Computed values

[r2SCAN] amorphous In-Ga-O with In:Ga = 2:1, Ga atom (bonded to 4 O; 1.99 Å from the defect) at an O vacancy (charge 0; the missing O was bonded to 2 In and 1 Ga; nearest metals In at 1.7 Å, In at 1.9 Å, Ga at 2.0 Å, In at 3.6 Å and In at 3.8 Å) (remark: not checked against measurements; a learned potential made the glass; with the core hole its sign may differ): initial-state ΔBE(Ga 1s) vs. the Ga mean in the defect-free film = -0.09 eV, initial-state Ga 1s core-level binding energy shift relative to the same atom in the defect-free structure = 0.18 eV
[LDA on r2SCAN+rVV10 geometries] free-standing (001) slab of monoclinic (P21/c) ZrO2 with 6 cation layers, 2×1 cell, bare, doped with 1 Nb for Zr and 1 N for O per 54 Å² cell, dopants in the middle layers (remark: not checked against measurements): solution energy of Nb taking up monoclinic NbON and giving off monoclinic ZrO2 = 0.614 eV per Nb, absolute change on doping in the vacuum-level difference between the two faces = 0.16 eV
[HSE06 at r2SCAN's lattice] bixbyite yttria, O-H pair (O_i–H_i), charge -1, C1 symmetry, local vibrational mode: the 3rd highest of 5, a bend or wag of H across its bond to O: harmonic vibrational frequency = 794 1/cm
[ωB97M-V//r2SCAN+rVV10] Ge(001)-2x1:Cl, reaction AsH3(g) + Cl* → AsH2* + HCl(g) (exchange with a surface group; the two bonds swap partners) at a surface Ge atom, 2.56 nm² cell (remark: not checked against measurements; a higher saddle may lie on the way; the saddle covers only a later part of the step): energy barrier measured from the adsorbed state = 0.71 eV, ΔETS with reactants at infinite separation as reference = 0.55 eV, Ea,overall incl. desorption (largest energy increase from any state to a later one) = 0.71 eV
[r2SCAN] amorphous multicomponent oxide with In, Ga and Zn cations in a mole ratio of 3:2:1, Ga atom (neighbours O at 1.80, 1.81, 1.91 and 2.08 Å; nearest metal Ga at 3.08 Å; 2.22 Å from the defect) at an O vacancy (charge +2; the missing O was bonded to 1 In, 1 Ga and 1 Zn; nearest metals Ga at 2.2 Å, In at 2.5 Å, Zn at 2.6 Å, In at 3.1 Å and Ga at 3.5 Å) (remark: not checked against measurements; a learned potential made the glass; without the cell's charged background, about 0.2 eV higher per unit of positive charge; with the core hole its sign may differ): initial-state ΔBE(Ga 1s) vs. the Ga mean in the defect-free film = 0.93 eV, initial-state Ga 1s core-level binding energy shift relative to the same atom in the defect-free structure = 1.02 eV
[rev-vdW-DF2] conversion of surface-bound CH3OH to surface-bound CH3O and one H adatom on Ru(10-15) with acac preadsorbed at an areal density of 1.8 nm⁻², 1.69 nm² cell, acac: acetylacetonate (remark: this method missed its lab check on clean surfaces' barriers; the barrier may be too high, as the path starts above the reactants' lowest state; any barrier to entering the layer is left out): ETS − E(gas-phase reactant) = -0.25 eV
[ωB97M-V/SMD//B3LYP-D4] attack of OH⁻(aq) that breaks the Zr–O bond of ZrF3-OSi(OH)3 (a cluster representing zirconium silicate), 3 further explicit waters, etchant at 1 mol/L, hydrolysis (remark: this method missed its lab check; the metal has fewer neighbors than in many solids, so may react far more easily than its film; the metal may hold too few waters; ωB97M-V's barriers on metals are below measured ones; forms with a further bridge, which can be much lower, were left out): Gibbs energy of activation at 25 °C taken as the largest increase from the reactants or any preceding minimum = 46.4 kJ/mol, lg(k/s⁻¹) per bond from Eyring theory at 25 °C and c(etchant) = 1 mol/L = 4.7
[PBEsol + non-self-consistent spin-orbit coupling on rescaled r2SCAN geometries] platinum dialuminide (PtAl2) (No. 225) (remark: not checked against measurements): bulk ballistic conductance per unit area along [1-10] at 300 K = 0.857 ×10¹⁵ S/m²